{"compound": "the aqueous half-reaction [RuO2F(OH)(H2O)] + H2O + 2 H⁺ + 2 e⁻ ⇌ [RuF(OH)3(H2O)2]", "method": "PBE0-D3(BJ)/SMD//B3LYP-D4 with no outer waters", "remark": "the same calculation in ωB97M-V/SMD missed its lab check; the method's mean absolute error on like measurements is 0.38 V", "standard reduction potential vs. SHE [V]": 1.14}
{"compound": "aqueous half-reaction [TiO(H2O)5]²⁺ + H⁺ + e⁻ ⇌ [Ti(OH)(H2O)5]²⁺", "method": "r2SCAN-D4/SMD//B3LYP-D4 with no outer waters", "remark": "the same calculation in ωB97M-V/SMD missed its lab check; the method's mean absolute error on like measurements is 0.26 V", "standard reduction potential vs. SHE [V]": -0.17}
{"compound": "aqueous half-reaction [Pd(OH)2(H2O)4]²⁺ + 2 H⁺ + 2 e⁻ ⇌ [Pd(H2O)4]²⁺ + 2 H2O", "method": "LC-ωPBE-D3(BJ)/SMD//B3LYP-D4 with no outer waters", "remark": "the same calculation in ωB97M-V/SMD missed its lab check; the method's mean absolute error on like measurements is 0.44 V", "standard reduction potential vs. SHE [V]": 1.99}
{"compound": "aqueous half-reaction [MoCl2(OH)3(H2O)]⁻ + H⁺ + e⁻ ⇌ [MoCl2(OH)2(H2O)2]⁻", "method": "ωB97M-V/C-PCM//B3LYP-D4 with no outer waters", "remark": "the same calculation in ωB97M-V/SMD missed its lab check", "standard reduction potential vs. SHE [V]": -0.37}
{"compound": "aqueous half-reaction [MnCl3(H2O)3] + e⁻ ⇌ [MnCl3(H2O)2]⁻ + H2O", "method": "ωB97M-V/C-PCM//B3LYP-D4 with no outer waters and a literature proton hydration energy", "remark": "the same calculation in ωB97M-V/SMD missed its lab check", "standard reduction potential vs. SHE [V]": 1.65}
{"compound": "reduction half-reaction [VO₂(H₂O)₄]⁺ + H⁺ + e⁻ ⇌ [VO(OH)(H₂O)₄]⁺ in aqueous solution", "method": "ωB97M-V/SMD//B3LYP-D4 with no outer waters", "remark": "this method missed its lab check; the method's mean absolute error on like measurements is 0.49 V", "standard reduction potential vs. SHE [V]": 1.19}
{"compound": "reduction half-reaction [MnCl₂(H₂O)₄]⁺ + e⁻ → [MnCl₂(H₂O)₄] in water", "method": "ωB97M-V/C-PCM//B3LYP-D4 with no outer waters and a literature proton hydration energy", "remark": "the same calculation in ωB97M-V/SMD missed its lab check", "standard reduction potential vs. SHE [V]": 2.00}
{"compound": "2-electron reduction of [Pt(OH)₃(H₂O)₃]⁺ to [Pt(OH)₃(H₂O)]⁻ and 2 H₂O in aqueous solution", "method": "PBE0-D3(BJ)/SMD//B3LYP-D4 with 12 explicit outer waters", "remark": "the method's mean absolute error on like measurements is 0.19 V", "standard reduction potential vs. SHE [V]": 0.60}
{"compound": "aqueous half-reaction [Ni(OH)3(H2O)3] + H⁺ + e⁻ ⇌ [Ni(OH)2(H2O)4]", "method": "r2SCAN-D4/SMD//B3LYP-D4 with no outer waters", "remark": "the same calculation in ωB97M-V/SMD missed its lab check; the method's mean absolute error on like measurements is 0.26 V", "standard reduction potential vs. SHE [V]": 1.04}
{"compound": "aqueous half-reaction [WO3(OH)]⁻ + 2 H2O + e⁻ ⇌ [WO(OH)5]²⁻", "method": "PBE0-D3(BJ)/SMD//B3LYP-D4 with 12 explicit outer waters", "remark": "the method's mean absolute error on like measurements is 0.19 V", "standard reduction potential vs. SHE [V]": -1.36}
{"compound": "aqueous half-reaction [SnF2(H2O)4]²⁺ + 2 e⁻ ⇌ [SnF2(H2O)] + 3 H2O", "method": "r2SCAN-D4/SMD//B3LYP-D4 with no outer waters and a literature proton hydration energy", "remark": "the same calculation in ωB97M-V/SMD missed its lab check; the method's mean absolute error on like measurements is 0.26 V", "standard reduction potential vs. SHE [V]": 0.71}
{"compound": "the aqueous half-reaction [Ni(OH)3(H2O)3] + e⁻ ⇌ [Ni(OH)3(H2O)3]⁻", "method": "ωB97M-V/SMD//B3LYP-D4 with 12 explicit outer waters", "remark": "the method's mean absolute error on like measurements is 0.19 V", "standard reduction potential vs. SHE [V]": 1.47}
{"compound": "aqueous half-reaction [MoOF3(HF)(H2O)] + H⁺ + e⁻ ⇌ [MoF4(H2O)2]", "method": "ωB97M-V/C-PCM//B3LYP-D4 with no outer waters", "remark": "the same calculation in ωB97M-V/SMD missed its lab check; a structure keeps a stray imaginary mode", "standard reduction potential vs. SHE [V]": 0.35}
{"compound": "aqueous half-reaction [RuF(OH)(H2O)4]²⁺ + e⁻ ⇌ [RuF(OH)(H2O)4]⁺", "method": "LC-ωPBE-D3(BJ)/SMD//B3LYP-D4 with no outer waters and a literature proton hydration energy", "remark": "the same calculation in ωB97M-V/SMD missed its lab check; the method's mean absolute error on like measurements is 0.44 V", "standard reduction potential vs. SHE [V]": 1.50}
{"compound": "aqueous half-reaction [VOCl(OH)(H2O)3]⁺ + e⁻ ⇌ [VOCl(OH)(H2O)2] + H2O", "method": "ωB97M-V/SMD//B3LYP-D4 with 12 explicit outer waters", "remark": "the method's mean absolute error on like measurements is 0.19 V", "standard reduction potential vs. SHE [V]": 1.41}
{"compound": "aqueous half-reaction [RuF(OH)3(H2O)2] + H⁺ + e⁻ ⇌ [RuF(OH)2(H2O)3]", "method": "r2SCAN-D4/SMD//B3LYP-D4 with 12 explicit outer waters", "remark": "the method's mean absolute error on like measurements is 0.30 V", "standard reduction potential vs. SHE [V]": 0.30}
{"compound": "aqueous half-reaction [Ru(NH3)6]³⁺ + e⁻ ⇌ [Ru(NH3)6]²⁺", "method": "PBE0-D3(BJ)/SMD//B3LYP-D4 with 12 explicit outer waters", "remark": "the method's mean absolute error on like measurements is 0.19 V", "standard reduction potential vs. SHE [V]": 0.13}
{"compound": "reduction half-reaction [FeCl₂(H₂O)₄]⁺ + e⁻ → [FeCl₂(H₂O)₄] in water", "method": "LC-ωPBE-D3(BJ)/SMD//B3LYP-D4 with no outer waters and a literature proton hydration energy", "remark": "the same calculation in ωB97M-V/SMD missed its lab check; the method's mean absolute error on like measurements is 0.44 V", "standard reduction potential vs. SHE [V]": 1.15}
{"compound": "the aqueous half-reaction [RuO3(OH)(H2O)]⁻ + H2O + 2 H⁺ + 2 e⁻ ⇌ [Ru(OH)5(H2O)]⁻", "method": "ωB97M-V/SMD//B3LYP-D4 with no outer waters", "remark": "this method missed its lab check; the method's mean absolute error on like measurements is 0.49 V", "standard reduction potential vs. SHE [V]": 1.14}
{"compound": "reduction half-reaction [Mo(OH)₃(H₂O)₃]⁺ + e⁻ → [Mo(OH)₃(H₂O)₃] in water", "method": "ωB97M-V/SMD//B3LYP-D4 with 12 explicit outer waters", "remark": "the method's mean absolute error on like measurements is 0.19 V", "standard reduction potential vs. SHE [V]": -0.40}
{"compound": "the aqueous half-reaction [RuF5(H2O)]⁻ + e⁻ ⇌ [RuF5(H2O)]²⁻", "method": "r2SCAN-D4/SMD//B3LYP-D4 with 12 explicit outer waters", "remark": "the method's mean absolute error on like measurements is 0.30 V", "standard reduction potential vs. SHE [V]": 0.10}
{"compound": "aqueous half-reaction [Fe(CN)4(H2O)2]⁻ + e⁻ ⇌ [Fe(CN)4(H2O)2]²⁻", "system": "ligand, in any protonation state: cyanide", "method": "r2SCAN-D4/SMD//B3LYP-D4 with no outer waters and a literature proton hydration energy", "remark": "the same calculation in ωB97M-V/SMD missed its lab check; the method's mean absolute error on like measurements is 0.26 V; a species may have a lower form", "standard reduction potential vs. SHE [V]": 0.20}
{"compound": "the aqueous half-reaction [CeO(H2O)6]²⁺ + e⁻ ⇌ [Ce(OH)2(H2O)5]⁺", "method": "r2SCAN-D4/SMD//B3LYP-D4 with no outer waters and a literature proton hydration energy", "remark": "the same calculation in ωB97M-V/SMD missed its lab check; the method's mean absolute error on like measurements is 0.26 V; Ce's f orbital was held fixed, which can move it by several kJ/mol", "standard reduction potential vs. SHE [V]": 0.12}
{"compound": "aqueous half-reaction [Fe(NH2OH)(H2O)5]³⁺ + e⁻ ⇌ [Fe(NH2OH)(H2O)5]²⁺", "system": "ligand, in any protonation state: hydroxylamine", "method": "PBE0-D3(BJ)/SMD//B3LYP-D4 with 12 explicit outer waters", "remark": "the method's mean absolute error on like measurements is 0.19 V", "standard reduction potential vs. SHE [V]": 0.85}